DFT results

Bi2Se2Te, two-dimensional structure by vdW-DF-cx → calculated lowest direct bandgap 1.341 eV
GaTe (gallium telluride), two-dimensional structure, bilayer, 0° twist, Te at the hollow site by PBE+D3(BJ) → calculated lowest direct bandgap 1.309 eV
Sb2SeTe2, two-dimensional structure, bilayer, parallel stacking, Se above subsurface Te by PBE+D3(BJ) → calculated lowest direct bandgap 0.393 eV
HfSe2 (hafnium selenide), two-dimensional structure, bilayer, 180° twist, Se on top of Hf by PBE0@PBE → calculated lowest direct bandgap 3.029 eV
SnS2, sheet, two layers, parallel, S over S by PBE+D3(BJ) → calculated lowest direct bandgap 1.750 eV
CdF2 (cadmium fluoride), two-dimensional structure by HSEsol → calculated lowest direct bandgap 5.840 eV
WTe2 (tungsten telluride), two-dimensional structure, bilayer, parallel stacking, Te over Te by DFT (PBEsol) → calculated lowest direct bandgap 1.098 eV
WSSe, two-dimensional structure, bilayer, 0° twist, Se at the hollow site by PBE+D3(BJ) → calculated lowest direct bandgap 1.257 eV
WS2 (tungsten sulfide), two-dimensional structure, bilayer, 180° twist, S on top of W by SCAN → calculated lowest direct bandgap 1.895 eV
InGaSe2 (indium gallium selenide), two-dimensional structure, bilayer, one layer rotated by 180°, Se directly above Se by DFT-LDA → calculated lowest direct bandgap 1.114 eV
WSTe, two-dimensional structure, bilayer, 180° twist, S on top of Te by PBE+D3(BJ) (remark: doubtful: the gap is so narrow that the bands may be crossed or inverted) → calculated lowest direct bandgap 0.454 eV
GeSb2STe3, two-dimensional structure by HSEsol → calculated lowest direct bandgap 0.716 eV
PbHgTe2 (lead mercury telluride), two-dimensional structure by r²SCAN+D3(BJ) → calculated lowest direct bandgap 0.741 eV
MoTe2 (molybdenum telluride), two-dimensional structure, two monolayers stacked with a 180° twist, tellurium over hollow sites by HSE06@PBE → calculated lowest direct bandgap 1.488 eV
InGaS2, sheet, two layers, parallel, S over Ga by DFT-LDA → calculated lowest direct bandgap 1.272 eV
ZrSSe, sheet, two layers, turned 180°, S over S by optB88-vdW → calculated lowest direct bandgap 1.089 eV
GaSe (gallium selenide), two-dimensional structure, bilayer, parallel stacking, Se over Se by DFT-LDA → calculated lowest direct bandgap 1.548 eV
CdInAlS4 (cadmium indium aluminum sulfide), two-dimensional structure, bilayer, 180° twist, S above subsurface S by PBE+D3(BJ) → calculated lowest direct bandgap 0.889 eV
WSe2 (tungsten selenide), two-dimensional structure, bilayer, parallel stacking, Se over Se by HSE06@PBE (remark: doubtful: the step to a band edge, which was taken from another method's bands, may not hold here) → calculated lowest direct bandgap 2.259 eV
GeBiSbS4, two-dimensional structure by rev-vdW-DF2 (remark: doubtful: the gap is so narrow that the bands may be crossed or inverted) → calculated lowest direct bandgap 0.423 eV
Bi2SSe2, two-dimensional structure, bilayer, 180° twist, Se on top of Bi by HSE06+D3(BJ) → calculated lowest direct bandgap 1.038 eV
MgCl2 (magnesium chloride), two-dimensional structure, bilayer, one layer rotated by 180°, Cl directly above Cl by PBE+D4 → calculated lowest direct bandgap 5.947 eV
InSe (indium selenide), two-dimensional structure, bilayer, 180° twist, Se on top of In by HSE06 hybrid DFT → calculated lowest direct bandgap 1.904 eV
InGaTe2, sheet by HSEsol → calculated lowest direct bandgap 2.050 eV